{"formula": "beta-Si3N4", "case": "boron at the silicon position (B_Si), charge 0, spin 1/2, about Cs symmetry, nucleus: N with 1 B at 1.74 Å and 2 Si at 1.81 Å, with the most spin", "xc": "HSE06", "nitrogen-14 hyperfine interaction tensor eigenvalue closest to zero [MHz]": -4.95, "principal component of A(¹⁴N) with the second-largest magnitude [MHz]": -5.21, "largest-magnitude principal component of the nitrogen-14 hyperfine interaction [MHz]": 105, "core-polarization contribution to the ¹⁴N isotropic hyperfine coupling constant [MHz]": -36.9}